## NbMoO2 [R-3m]
DFT (r2SCAN) results
crystallographic density Dx: 7.57 g/cm^3
energy above the lowest-energy combination of other phases: 253 meV atom⁻¹
energy of cohesion: 6.28 eV per atom
DOS at EF: 0.20 per eV per atom

## monoclinic AuGaSiF6 [P2, No. 3]
DFT (r2SCAN) results
crystallographic density Dx: 4.67 g/cm^3
energy above the lowest-energy combination of other phases: 77 meV atom⁻¹
energy of cohesion: 4.48 eV per atom
DOS at EF: 0.05 per eV per atom

## rhombohedral Gd3TiO6 [R3, No. 146]
r²SCAN+U results
crystallographic density Dx: 7.35 g/cm^3
energy above the lowest-energy combination of other phases: 102 meV atom⁻¹

## NbVO5 [P4/n]
DFT (r2SCAN) results
crystallographic density Dx: 4.03 g/cm^3
energy above the lowest-energy combination of other phases: 7 meV atom⁻¹
energy of cohesion: 6.33 eV per atom

## MnRu7Si8 [R3]
DFT (r2SCAN) results
crystallographic density Dx: 7.89 g/cm^3
energy above the lowest-energy combination of other phases: 1 meV atom⁻¹
energy of cohesion: 5.92 eV per atom
DOS at EF: 0.33 per eV per atom

## Ti3CrRu8GaGe3 [Pm-3m]
DFT (r2SCAN) results
crystallographic density Dx: 9.81 g/cm^3
energy above the lowest-energy combination of other phases: -20 meV atom⁻¹
energy of cohesion: 5.80 eV per atom
DOS at EF: 0.26 per eV per atom

## Co2In2Si3 [P3]
DFT (r2SCAN) results
crystallographic density Dx: 6.26 g/cm^3
energy above the lowest-energy combination of other phases: 75 meV atom⁻¹
energy of cohesion: 4.27 eV per atom
DOS at EF: 0.34 per eV per atom

## tetragonal PaMn2GaSn [I4mm, No. 107]
DFT (r2SCAN) results
crystallographic density Dx: 8.74 g/cm^3
energy of cohesion: 3.99 eV per atom
DOS at EF: 0.635 per eV per atom

## orthorhombic Al3OF7 [Pmn21, No. 31]
DFT (r2SCAN) results
crystallographic density Dx: 3.66 g/cm^3
energy above the lowest-energy combination of other phases: 76 meV atom⁻¹
energy of cohesion: 5.51 eV per atom

## Cu3HfO5 [P1]
DFT (r2SCAN) results
crystallographic density Dx: 7.48 g/cm^3
energy above the lowest-energy combination of other phases: 162 meV atom⁻¹
energy of cohesion: 5.20 eV per atom

## trigonal Na2MgMn2P2F2 [P-3m1, No. 164]
DFT (r2SCAN) results
crystallographic density Dx: 3.03 g/cm^3
energy above the lowest-energy combination of other phases: 236 meV atom⁻¹
energy of cohesion: 3.62 eV per atom

## trigonal Ta3Bi5 [P-3m1, No. 164]
r²SCAN+rVV10 results
crystallographic density Dx: 11.45 g/cm^3
energy above the lowest-energy combination of other phases: 40 meV atom⁻¹
energy of cohesion: 4.68 eV per atom
DOS at EF: 0.55 per eV per atom

## orthorhombic V2SiO5 [Fddd, No. 70]
r²SCAN+U results
crystallographic density Dx: 3.88 g/cm^3
energy above the lowest-energy combination of other phases: -11 meV atom⁻¹

## tetragonal Pt2In2Te5 [I4/mmm, No. 139]
r²SCAN+rVV10 results
crystallographic density Dx: 8.34 g/cm^3
energy above the lowest-energy combination of other phases: 332 meV atom⁻¹
energy of cohesion: 3.46 eV per atom
DOS at EF: 0.36 per eV per atom

## monoclinic Ba5CuC2O2 [C2/m, No. 12]
DFT (r2SCAN) results
crystallographic density Dx: 4.87 g/cm^3
energy above the lowest-energy combination of other phases: 58 meV atom⁻¹
energy of cohesion: 4.60 eV per atom
DOS at EF: 0.16 per eV per atom

## tetragonal LaCdBiO [P4/nmm, No. 129]
DFT (r2SCAN) results
crystallographic density Dx: 8.24 g/cm^3
energy above the lowest-energy combination of other phases: 7 meV atom⁻¹
energy of cohesion: 4.35 eV per atom